According to DFT (r2SCAN), HfMnCo2B2 (space group P6/mmm, #191) has a net magnetization of 0.35 μB/atom.

At the DFT (r2SCAN) level, GeTaN3 (space group P61, #169) shows a computed E_g of 2.53 eV.